Calculations on Sn(NMe2)4 adsorbed on bare monoclinic HfO2(001) (coverage 0.95 per nm², intact) with HSE06-D3//r²SCAN+rVV10 (remark: not checked against measurements; the clean slab may have lower forms) yield a binding energy to the surface (negative if bound) of -4.41 eV.
Calculations on an O atom (bonded to O, and to 2 Cu of the surface) of intact adsorbed HO2 on clean Cu(111) surface (coverage 1.14 per nm²) with PBEsol ΔSCF on r²SCAN+rVV10 geometries (remark: at best metastable, as a reacted form is lower) yield a BE(O 1s) relative to the Fermi edge with single-line experimental calibration of 530.87 eV.
With rev-vdW-DF2, we obtain for the reaction HfCp(NH)Cl* → Hf(NH)Cl* + (Cp)* on Hf/N-terminated HfN(100) (remark: the barrier may be too low, as DFT didn't follow the whole path; a much lower path may exist; DFT didn't follow the whole path) a Hf-C bond length in the transition state (breaking bond) of 2.87 Å, a transition-state imaginary-mode wavenumber with immobile slab atoms, sign dropped of 51 cm-1, a Bader charge on the adsorbate in the transition state (net) of -0.98 e and a zero-point energy correction to the forward activation energy of -0.07 eV.
With r²SCAN+rVV10, we obtain for NO adsorbed on bare wurtzite ZnO(10-10) (coverage 0.75 per nm², intact) a min. d(N–Zn), adsorbate N to surface Zn of 2.21 Å and a largest-magnitude change in N-O bond length on adsorption (signed) of 0.004 Å.
Calculations on a C atom (bonded to 2 H, N and C; one of 4 alike) of intact adsorbed Zr(NEtMe)4 on clean Mo(110) surface (coverage 0.65 per nm²) with PBEsol ΔSCF on r²SCAN+rVV10 geometries (remark: not checked against measurements) yield a core-level C 1s binding-energy shift (relative to C bonded to 2 H, N and C in gaseous Zr(NEtMe)4, after adding the adsorbate-free surface's work function) of -0.51 eV.
Calculations on a C atom (in C5H7O2; bonded to 3 H and C; 1.5 Å above the adsorbate-free surface's top heavy atom) of reacted acetylacetone (enol) (split into C5H7O2 (on Ga) and H (on O)) on hydroxylated β-Ga$_{2}$O$_{3}$(010) surface with 5.8 terminal and 5.8 bridging OH groups per nm² (coverage 0.73 per nm²) with PBEsol ΔSCF on r²SCAN+rVV10 geometries (remark: not checked against measurements; other products may be lower) yield a C 1s BE shift from Hacac vapor (reference atom: C bonded to 3 H and C, heavy-neighbor distance 1.50 Å) of -1.04 eV.
Calculations on Si-O bond cleavage in Si(C$_{6}$H$_{5}$)(OH)$_{2}$-OSiH$_{3}$ by OH⁻ in water (cluster model of a low-k film or silane monolayer) (3 further explicit waters, etchant at 1 mol/L, associative path) with ωB97M-V/C-PCM//B3LYP-D4 (remark: this method missed its lab check) yield a Gibbs free energy barrier at 25 °C (largest rise from the reactants or any preceding minimum) of 45.3 kJ/mol and a log10(k$_{Eyring}$/s⁻¹) per bond at 25 °C with 1 mol/L etchant of 4.9.
Calculations on scandium incorporated at one Al lattice site 4.7 Å beneath the Al-terminated (001) surface of CuAl$_{2}$ (θ) with rev-vdW-DF2 yield a z(Sc) − z(top atoms of clean surface) of -4.68 Å, an off-center displacement of Sc of 0.40 Å, a nearest-neighbor Sc–Cu distance of 2.74 Å, a nearest-neighbor Sc–Al distance of 2.90 Å, a Bader net atomic charge Q(Sc) of 1.28 e and a largest atomic displacement in the host lattice of 0.59 Å.